Simulation summary

Calculations on B1 Cs1 O2 in R-3c, no. 167 with DFT (r2SCAN) yield a gap slope with pressure of 151 meV/GPa, a computed gap slope with log volume of -3.57 eV and a hydrostatic bulk modulus of 23.6 GPa.